Simulation summary

Zr4Co7Ge6 (Im-3m), Sn substituting for Ge, 1 in 12 by r2SCAN+SOC -> substitutional energy 1.11 eV
YPdGe₂ (C2/m), substitutional Au impurity at the Pd site (Au_Pd), 1 in 8 by r²SCAN (remark: doubtful: the cells may differ in a second way, such as a distortion that only some of them made, so their differences needn't come from the stated change) -> substitutional energy 0.85 eV
Pd₁₂AuIn₃ (P4/mmm), substitutional Zn impurity at the In site (Zn_In) (site 2 of 2), 1 in 6 by PET-MAD-S 1.6 (machine-learned potential) -> substitutional energy 0.69 eV
hexagonal PtSn, substitutional As impurity at the Sn site (As_Sn), 1 in 24 by vdW-DF2 -> substitutional energy 0.72 eV
Ba2YB2O6Cl (P21/m), Lu substituting for Y, 1 in 4 by mBEEF (remark: doubtful: it includes the strain energy of another functional's geometry) -> substitutional energy 0.43 eV
Pt₅Ni₃Cu₈ (C2/m), substitutional Au impurity at the Pt site (Au_Pt) (site 1 of 3), 1 in 15 by r²SCAN -> substitutional energy 0.53 eV
LaIrPdAs₂ (P4/nmm), substitutional Pb impurity at the As site (Pb_As) (5-fold site), 1 in 16 by PET-OMAD-S (machine-learned potential) -> substitutional energy 0.98 eV
TiCoPdGa (I4̄m2), substitutional Ge impurity at the Ga site (Ge_Ga), 1 in 8 by HSE06 -> substitutional energy 0.53 eV
CuHg2BSe4 (I-4), Ga substituting for B, 1 in 5 by N12 -> substitutional energy -1.29 eV
Sc₂CrH₆ (Fm3̄m), substitutional vanadium impurity at the Cr site, 1 in 4 by PBEsol -> substitutional energy 1.00 eV
monoclinic wolframite scandium orthoniobate, substitutional K impurity at the Sc site (K_Sc), 1 in 8 by HSE06 -> substitutional energy 10.63 eV
keithconnite (Pd₂₀Te₇), substitutional Se impurity at the Te site (Se_Te) (12-fold site), 1 in 14 by PBEsol -> substitutional energy 0.69 eV
AlPS₃Se (P1), substitutional Br impurity at the S site (Br_S) (site 2 of 3), 1 in 18 by HSE06 -> substitutional energy 0.67 eV
Sr₂Rh₂Ga₃ (C2/m), substitutional Cu impurity at the Rh site (Cu_Rh), 1 in 8 by SevenNet-0 (machine-learned potential) (remark: doubtful: it relaxed to a cell whose proportions differ from the given one's by over 8%) -> substitutional energy 1.11 eV
W₃P (C2), substitutional As impurity at the P site (As_P), 1 in 8 by vdW-DF-C09 (remark: doubtful: it includes the strain energy of another functional's geometry) -> substitutional energy 1.88 eV
Ti4GaC2S (P-6m2), Ge substituting for Ga, 1 in 4 by rev-vdW-DF2 (remark: doubtful: it includes the strain energy of another functional's geometry) -> substitutional energy -0.45 eV
Ni2In3 (P-3m1), Re substituting for Ni, 1 in 12 by r²SCAN (remark: doubtful) -> substitutional energy 2.19 eV
Ti₄InSiC₂ (P6̄m2), substitutional Ge impurity at the C site (Ge_C), 1 in 8 by SCAN+rVV10 (remark: doubtful: it includes the strain energy of another functional's geometry) -> substitutional energy 3.71 eV
2H ε-gallium monoselenide, substitutional Au impurity at the Se site (Au_Se) (site 2 of 2), 1 in 16 by PET-OMat-S (machine-learned potential) (remark: doubtful: it includes the strain energy of another functional's geometry) -> substitutional energy 2.08 eV
AgP₂BiS₆ (P1̄), substitutional Se impurity at the S site (Se_S) (site 2 of 6), 1 in 24 by r²SCAN -> substitutional energy 0.23 eV
La2Ir2Ni (C2/m), Ag substituting for Ir, 1 in 12 by HSE06 (remark: doubtful: it includes the strain energy of another functional's geometry) -> substitutional energy 1.16 eV
cubic magnesium dioxide, substitutional Se impurity at the O site (Se_O), 1 in 32 by LDA (remark: doubtful: it includes the strain energy of another functional's geometry) -> substitutional energy 3.65 eV
Rb₆HgS₄ (P6₃mc), substitutional Br impurity at the S site (Br_S) (8-fold site), 1 in 16 by r2SCAN+rVV10 (remark: doubtful: it includes the strain energy of another functional's geometry) -> substitutional energy -0.16 eV
thortveitite-type indium digermanate, substitutional Ni impurity at the In site (Ni_In), 1 in 6 by r2SCAN+rVV10 -> substitutional energy 3.41 eV